Simulation summary

When tetragonal La2Pd4AuSi3 in P-4m2, tetragonal is calculated with r²SCAN, the magnitude of CQ(Au) is 227 MHz and the highest ν_NQR(Au) is 114 MHz.

When triclinic Na2CuHgCl6 in P1, triclinic is calculated with r2SCAN+U+rVV10, the magnitude of CQ(Hg) is 372 MHz and the highest ν_NQR(Hg) is 186 MHz.

We ran r²SCAN on tetragonal Cu2Au in I4/mmm, tetragonal and found that its magnitude of CQ(Au) is 101 MHz and its highest ν_NQR(Au) is 50.4 MHz.

We ran r²SCAN on MoIr2Zn in P4/mmm and found that its magnitude of CQ(Ir) is 308 MHz and its highest ν_NQR(Ir) is 154 MHz.

When VFeCoIr in Pmmm is calculated with r²SCAN, the magnitude of CQ(Ir) is 216 MHz and the highest ν_NQR(Ir) is 108 MHz.

When monoclinic MnAu2Cl8 in C2/c, monoclinic is calculated with r2SCAN+U+rVV10, the magnitude of CQ(Au) is 46.9 MHz and the highest ν_NQR(Au) is 26.6 MHz.

When tetragonal La2Rh3IrGa4 in P-4m2, tetragonal is calculated with r²SCAN, the magnitude of CQ(Ir) is 517 MHz and the highest ν_NQR(Ir) is 258 MHz.

When orthorhombic SrCaAgAu in Amm2, orthorhombic is calculated with r²SCAN, the magnitude of CQ(Au) is 180 MHz and the highest ν_NQR(Au) is 90.4 MHz.

We ran r²SCAN on ScIr4Al3 in P4/mmm and found that its magnitude of CQ(Ir) is 62.5 MHz and its highest ν_NQR(Ir) is 31.7 MHz.

We ran r2SCAN+rVV10 on monoclinic Cu2HgSnTe2S2 in C2, monoclinic and found that its magnitude of CQ(Hg) is 35.8 MHz and its highest ν_NQR(Hg) is 17.9 MHz.

When tetragonal La6CuGa in I4/mmm, tetragonal is calculated with r²SCAN, the magnitude of CQ(Ga) is 4.66 MHz and the highest ν_NQR(Ga) is 2.53 MHz.

We ran r²SCAN on CaCo2In5 in Immm and found that its magnitude of CQ(Co) is 30.2 MHz and its highest ν_NQR(Co) is 5.78 MHz.